Calculated properties

Task: estimate the HSE06 on r2SCAN+rVV10 geometries result for a 3-layer stack of GaS in AbbA BccB CaaC stacking (sites lettered from the bottom, anions in capitals) (remark: not checked against measurements).
Answer: layer-projected weight of the conduction band minimum (CBM) on layer 2 from the bottom 52 % and layer-projected weight of the conduction band minimum (CBM) on layer 3 from the bottom 25 %

Task: estimate the rev-vdW-DF2 with spin-orbit coupling result for 3-layer WSe2 with AbA CaC AcA stacking (atomic planes listed from the bottom, A/B/C for anions and a/b/c for cations) (remark: not checked against measurements).
Answer: layer-projected weight of the conduction band minimum (CBM) on layer 2 from the bottom 60 % and layer-projected weight of the conduction band minimum (CBM) on layer 3 from the bottom 16 %

Task: estimate the r2SCAN+rVV10 result for a stack of α-In2Se3-type In2S3 (fourfold side up), α-In2Se3-type In2S3 (fourfold side down) and α-In2Se3-type In2S3 (fourfold side down) (bottom to top) in AcBbA BcCaB CaAbC stacking (atomic planes listed from the bottom, A/B/C for anions and a/b/c for cations) (remark: not checked against measurements; rough, as the gap is nearly or fully closed).
Answer: layer-projected weight of the conduction band minimum (CBM) on layer 2 from the bottom 54 % and layer-projected weight of the conduction band minimum (CBM) on layer 3 from the bottom 3 %

Task: estimate the r2SCAN+rVV10 result for the AbA BcB CbC polytype of 3-layer MoSe2 (atomic planes listed from the bottom, A/B/C for anions and a/b/c for cations) (remark: not checked against measurements).
Answer: layer-projected weight of the conduction band minimum (CBM) on layer 2 from the bottom 46 % and layer-projected weight of the conduction band minimum (CBM) on layer 3 from the bottom 25 %

Task: estimate the r2SCAN+rVV10 result for a 3-layer stack of α-In2Se3 (fourfold side down) in AbBcA BaAcB AbBcA stacking (atomic planes listed from the bottom, A/B/C for anions and a/b/c for cations) (remark: not checked against measurements; rough, as the gap is nearly or fully closed).
Answer: layer-projected weight of the conduction band minimum (CBM) on layer 2 from the bottom 0.00 % and layer-projected weight of the conduction band minimum (CBM) on layer 3 from the bottom 100 %

Task: estimate the rev-vdW-DF2 with spin-orbit coupling result for a vdW trilayer of MoS2 (AbA, bottom), WS2 (BaB, middle) and MoS2 (AbA, top) (atomic planes listed from the bottom, A/B/C for anions, layers strained to share one in-plane unit cell) (remark: not checked against measurements).
Answer: layer-projected weight of the conduction band minimum (CBM) on layer 2 from the bottom 42 % and layer-projected weight of the conduction band minimum (CBM) on layer 3 from the bottom 29 %

Q: What does rev-vdW-DF2 with spin-orbit coupling give for a 3-layer stack of GaSe in AbbA BccB AbbA stacking (atomic planes listed from the bottom, A/B/C for anions and a/b/c for cations) (remark: not checked against measurements)?
A: The layer-projected weight of the conduction band minimum (CBM) on layer 2 from the bottom is 38 % and the layer-projected weight of the conduction band minimum (CBM) on layer 3 from the bottom is 31 %.

Q: What does HSE06 on r2SCAN+rVV10 geometries give for a 3-layer stack of BN in Ab Ba Ab stacking (atomic planes listed from the bottom, A/B/C for anions and a/b/c for cations) (remark: not checked against measurements)?
A: The layer-projected weight of the conduction band minimum (CBM) on layer 2 from the bottom is 53 % and the layer-projected weight of the conduction band minimum (CBM) on layer 3 from the bottom is 23 %.

Q: What does r2SCAN+rVV10 give for a MoSe2/WSe2/MoSe2 trilayer with AbA CaC AcA stacking (bottom to top) (atomic planes listed from the bottom, A/B/C for anions, layers strained to share one in-plane unit cell) (remark: not checked against measurements)?
A: The layer-projected weight of the conduction band minimum (CBM) on layer 2 from the bottom is 0.00 % and the layer-projected weight of the conduction band minimum (CBM) on layer 3 from the bottom is 100 %.

Task: estimate the rev-vdW-DF2 with spin-orbit coupling result for a 3-layer stack of WSi2N4 in AbBcBbA CaAbAaC AcCbCcA stacking (atomic planes listed from the bottom, A/B/C for anions and a/b/c for cations) (remark: not checked against measurements).
Answer: layer-projected weight of the conduction band minimum (CBM) on layer 2 from the bottom 0.00 % and layer-projected weight of the conduction band minimum (CBM) on layer 3 from the bottom 0.00 %

Q: What does HSE06 on r2SCAN+rVV10 geometries give for AbA/BaB/AbA-stacked 3-layer MoS2 (atomic planes listed from the bottom, A/B/C for anions and a/b/c for cations) (remark: not checked against measurements)?
A: The layer-projected weight of the conduction band minimum (CBM) on layer 2 from the bottom is 100 % and the layer-projected weight of the conduction band minimum (CBM) on layer 3 from the bottom is 0.00 %.

Q: What does HSE06 on r2SCAN+rVV10 geometries give for a 3-layer stack of MoSi2N4 in AbBcBbA CaAbAaC AbBcBbA stacking (atomic planes listed from the bottom, A/B/C for anions and a/b/c for cations) (remark: not checked against measurements)?
A: The layer-projected weight of the conduction band minimum (CBM) on layer 2 from the bottom is 0.00 % and the layer-projected weight of the conduction band minimum (CBM) on layer 3 from the bottom is 50 %.

Q: What does r2SCAN+rVV10 give for a stack of α-In2Se3-type Ga2Se3 (fourfold side down), α-In2Se3-type Ga2Se3 (fourfold side up) and α-In2Se3-type Ga2Se3 (fourfold side down) (bottom to top) in AbBcA BcAaB AbBcA stacking (atomic planes listed from the bottom, A/B/C for anions and a/b/c for cations) (remark: not checked against measurements)?
A: The layer-projected weight of the conduction band minimum (CBM) on layer 2 from the bottom is 45 % and the layer-projected weight of the conduction band minimum (CBM) on layer 3 from the bottom is 37 %.